| crystal | symmetry | system | method | ionization energy [eV] | lab value |
|---|---|---|---|---|---|
| CaBeTe2 | I-42d | (102) surface | r²SCAN | 5.24 | - |
| BaZn(CO3)2 (10-14) surface | R-3 | - | r²SCAN | 6.18 | - |
| SrGa4O7 (111) surface | C2/c | - | r²SCAN | 5.89 | - |
| silicon monotelluride (SiTe) | Pnma | (011) face | r2SCAN+D4 | 4.62 | - |
| Mg3CdO4 (010) surface | Pmn2_1 | - | r²SCAN | 5.71 | - |
| NiAs2O4 (110) surface | P4_2/mbc | - | r²SCAN | 6.12 | - |
| Cr2P4O13 | P21/c | (11-1) surface | r2SCAN+U | 6.74 | - |
| wolframite nickel tungsten oxide (010) surface | - | - | r2SCAN+U | 6.96 | - |
| ilmenite-type ZnMnO3 (0001) surface | - | - | r²SCAN | 6.13 | - |
| hexagonal cadmium(II) selenide (10-10) surface | - | - | r2SCAN+rVV10 | 5.97 | CdSe (wurtzite, P63mc): ionisation energy = 6.62 eV (photothreshold) |
| Sn3WO6 | P63 | (10-10) surface | r2SCAN+rVV10 | 5.71 | - |
| AgCdInS3 (010) surface | Cm | - | r²SCAN | 5.95 | - |
| Cu3Mg2SbO6 (11-20) surface | R-3c | - | r²SCAN | 4.97 | - |
| Mg2In2Se5 (0001) surface | P-3m1 | - | r2SCAN+rVV10 | 5.51 | - |
| delafossite YCuO2 (01-12) surface | R-3m | - | r²SCAN | 4.57 | - |
| InGa2AlO6 (110) surface | C2/c | - | r²SCAN | 6.96 | - |
| TlScS2 (0001) surface | P6_3/mmc | - | r²SCAN | 4.30 | - |
| MgNiAs2O7 | P21/c | (110) surface | r2SCAN+U | 7.26 | - |
| Ca4Al2Si2O11 (0001) surface | R-3c | - | r²SCAN | 6.60 | - |
| Li2MgGeTe4 (101) surface | I-42m | - | r²SCAN | 5.45 | - |
| KSnO2 | P21/c | (001) surface | r2SCAN+rVV10 | 3.37 | - |
| Cu2MgSiSe2S2 (100) surface | C2 | - | r2SCAN+rVV10 | 5.08 | - |
| Cd2ZnS3 | Imm2 | (100) surface | r²SCAN | 6.25 | - |
| Zn4TeSe3 (11-20) surface | R3m | - | r²SCAN | 5.67 | - |
| GdFeO3-type BiRhO3 (011) surface | - | - | r2SCAN+rVV10 | 4.44 | - |
| BaIn2Sb4 | Pnma | (001) surface | r²SCAN | 3.37 | - |
| chalcopyrite copper aluminium disulphide (110) surface | - | - | r²SCAN | 5.65 | - |
| Mn3O5(OH) | Cm | (010) face | r²SCAN | 5.54 | - |
| Cu8SiS6 (010) surface | Pmn2_1 | - | r²SCAN | 5.36 | - |
| Rb2Mg2Si2O7 | P-31m | (10-10) surface | r²SCAN | 3.68 | - |
| La3ScO6 | R-3 | (21-34) surface | r2SCAN+rVV10 | 4.30 | - |
| Bi4As2Se3 (0001) surface | P-3m1 | - | r²SCAN | 5.86 | - |